With ωB97X-D3(BJ), we obtain for the product complex of the gas-phase ligand exchange Cu(P(CH3)3)(acac) + AlH3 → CuH(P(CH3)3) + AlH2(acac) (singlet; acac: acetylacetonate) a Cu–O distance (bond broken in the reaction) of 3.50 angstrom, a Mayer bond order of the Cu–O bond broken in the reaction of 0.00, an Al–H distance (bond broken in the reaction) of 1.86 angstrom, a Mayer bond order of the Al–H bond broken in the reaction of 0.42, a Cu-H bond distance (bond that forms during the reaction) of 1.63 angstrom and a MBO of the Cu–H bond that forms in the reaction of 0.51. With transition-state theory on rev-vdW-DF2//r2SCAN+rVV10, we obtain for the reaction [C2F3O2]* + HfCp(NMe2)3 → NMe2* + [C2F3O2]Hf(C5H5)(NMe2)2* (HfCp(NMe2)3 = (cyclopentadienyl)tris(dimethylamido)hafnium) at a full inhibitor layer of CF3COOH (bound by CF3COOH → C2O2F3* + ½ H2; 6.1 per nm²), less one molecule per cell, on clean (111) facet of Cu (supercell area 1.48 nm², p_gas = 10 Pa) (remark: not checked against measurements; from a constrained structure, not a true saddle; the adsorbed precursor is ionized, so this holds only at about one per cell; with estimated vibrations) a log10(r_net / s⁻¹) per site at 150 °C, competing reactions neglected of -16.8, a log10(r_net / s⁻¹) per site at 250 °C, competing reactions neglected of -14.1 and a log10(r_net / s⁻¹) per site at 350 °C, competing reactions neglected of -12.2. With LAK ΔSCF on r2SCAN geometries, we obtain for an In atom (with a share of the trapped electrons; neighbours O at 2.11, 2.18 and 2.23 Å; nearest metal In at 2.80 Å; 3.6 Å from the defect) at interstitial H (charge -1; as a hydroxyl; nearest metals Ga at 2.3 Å, Ga at 2.8 Å, In at 3.3 Å, In at 3.3 Å and In at 3.6 Å) in InGaZnO4 quenched into the amorphous state at 270 K ps⁻¹ (remark: not checked against measurements; a learned potential made the glass; metals trap two of the electrons, and in HSE06 such forms are almost never as stable as charge +1; without the cell's charged background, about 0.2 eV higher per unit of positive charge) a ΔBE(In 3d) relative to the In mean in the defect-free film of -0.60 eV. With RPBE, we obtain for CdTe in F-43m (in tension along [111], other stresses relaxed) (remark: the same calculation in r2SCAN missed its lab check) an ideal tensile strength (first maximum of the true stress) of 4.14 GPa. Calculations on the reaction C3H7Cl2Si* + H* → C3H8 + Cl2Si* at a full inhibitor layer of trichloro(propyl)silane (bound by Si(nPr)Cl3 + H* → SiC3H7Cl2* + HCl; 2.5 per nm²) on amorphous HfO2 with 6.7 OH/nm² (1.19 nm² periodic slab model) with transition-state theory on ωB97M-V//r2SCAN+rVV10 (remark: r2SCAN+rVV10 missed its lab check on layers' densities and losses; a lower path may exist; one patch of a glass that a learned potential made; with estimated vibrations) yield a 250 °C rate constant in the forward direction, as log10(k/s⁻¹) of -10.9. With HSE06, we obtain for a tin dopant on a silicon site in α-quartz silicon(IV) oxide (charge -1, spin 1/2, about C1 symmetry, nucleus: Sn with 4 O at 1.98 to 2.07 Å, part of the defect and with the most spin) (remark: a lower, rearranged state exists; the isotropic part lacks core polarization) a principal ¹¹⁹Sn hyperfine coupling constant of smallest magnitude of -14455 MHz, a principal ¹¹⁹Sn hyperfine coupling constant of intermediate magnitude of -14524 MHz and an A(¹¹⁹Sn) principal value (largest in magnitude) of -15022 MHz. With r2SCAN+rVV10//rev-vdW-DF2, we obtain for chd (1,3-cyclohexadiene) adsorbed on Ru(10-11) (1.59 nm² cell, chd: 1,3-cyclohexadiene) (remark: not checked against measurements; lies above a mixture of thinner and denser layers in rev-vdW-DF2) an average E_ads at 3.2 adsorbates/nm², negative for exothermic adsorption of -2.37 eV. Calculations on the reaction N-H* + RuCp2 → N-Ru(C5H5)* + CpH (RuCp2 = bis(cyclopentadienyl)ruthenium) on β-Si3N4(0001) with 6.0 OH/nm² and 6.0 NH/nm² (supercell area 1.50 nm², p_gas = 10 Pa) with transition-state theory on r2SCAN+rVV10 (remark: this method missed its lab check on sticking probabilities; a higher saddle may lie on the way; a lower path may exist; a structure isn't fully relaxed; the slab has a lower form; with estimated vibrations) yield a log10(r_net / s⁻¹) per site at 150 °C, competing reactions neglected of -26.2, a log10(r_net / s⁻¹) per site at 250 °C, competing reactions neglected of -21.3, a log10(r_net / s⁻¹) per site at 350 °C, competing reactions neglected of -17.9 and a log10(r_net / s⁻¹) per site at 450 °C, competing reactions neglected of -15.4.